Simulation summary

We ran MACE-MPA-0 (machine-learned potential) on Fe2Ir2Pd3 (R3m) and found that its formation energy per atom is 0.0 eV atom⁻¹.

When IrSeF (P3m1, No. 156) (on the lattice of IrSF) is calculated with r2SCAN+D3(BJ), the Voigt–Reuss–Hill shear modulus is 40.07 GPa, the E_VRH is 106.2 GPa, the elastic modulus C11 is 230.4 GPa, the elastic modulus C12 is 95.80 GPa and the elastic modulus C13 is 71.81 GPa.

When Os3Pd4 (C2/m, No. 12) is calculated with PBEsol+DMFT, the largest persistent d-electron local moment in the paramagnet is 0.033 μB, the largest instantaneous d-shell moment m_inst is 0.811 μB and the QP mass enhancement is 1.030.

We ran r²SCAN on MgPb3S4 (R-3m, No. 166) and found that its volumetric mass density is 6.604 g/cm³, its average nearest-neighbour interatomic distance is 2.864 Å, its lattice parameter a is 4.069 Å, its cell length c is 40.73 Å and its mean distance d_avg of the 6 nearest atoms from the Mg site is 2.716 Å.